compound, space group, system, method, remark, highest optical phonon frequency at Γ [cm^-1]
Cu3Au-type Mn3Ge, -, +2% biaxial strain parallel to (001), PET-OMat-S (machine-learned potential), without LO-TO splitting, 302
LiKSTe4, "I-4, No. 82", -, DFT-PBEsol, doubtful: it relaxed to a cell whose proportions differ from the given one's by over 8%; without LO-TO splitting, 524
HfAuCuAl, "F-43m, No. 216", -, DFT-PBEsol, without LO-TO splitting, 226
Cd4SnS5, "I4/mmm, No. 139", at 0.5 GPa, DFT-PBEsol, without LO-TO splitting, 265
YZrBi, "P4/nmm, No. 129", -, DFT-PBEsol, without LO-TO splitting, 223
InAlBAs3, "Pmn21, No. 31", -, DFT-r2SCAN, without LO-TO splitting, 591
Ga5P4Sb, "R3m, No. 160", at 1.5 GPa, DFT-r2SCAN, without LO-TO splitting, 389
Pt3Pd, "I4/mmm, No. 139", +3% biaxial strain parallel to (001), EAM (force field), without LO-TO splitting, 177